DFT results

HSE06 with spin–orbit coupling predicts that n-type carriers in Ga2 Ge1 N4 Zn1 (space group I-42m) has a Seebeck coefficient at 300 K and a carrier concentration of 1e+18 cm⁻³ of -290 μV/K, a Seebeck coefficient at 300 K and a carrier concentration of 1e+19 cm⁻³ of -118 μV/K and a Seebeck coefficient at 300 K and a carrier concentration of 1e+20 cm⁻³ of -31 μV/K. r2SCAN+rVV10 predicts that Rb3Cu2Cl7 (rubidium copper chloride) (space group Ccce) has a d_NN(Cu–Cl) of 2.25 angstrom and a d_NN(Rb–Cl) of 3.25 angstrom. r2SCAN with spin–orbit coupling gives n-type carriers in Ca1 Ge1 O8 P2 (space group C2/c) a Seebeck coefficient at 900 K and a carrier concentration of 1e+18 cm⁻³ of -643 μV/K, a Seebeck coefficient at 900 K and a carrier concentration of 1e+19 cm⁻³ of -446 μV/K, a Seebeck coefficient at 900 K and a carrier concentration of 1e+20 cm⁻³ of -261 μV/K and a Seebeck coefficient at 900 K and a carrier concentration of 1e+21 cm⁻³ of -128 μV/K. r2SCAN and PBEsol+U predicts that Na10EuSn12 intermetallic (space group I-43m) has a frequency ω of the strongest infrared-active mode of 151 cm⁻¹, an IR intensity of the most intense mode of 937 km/mol, a total infrared intensity of 3420 km/mol and a max. polar LO freq. of 169 cm⁻¹.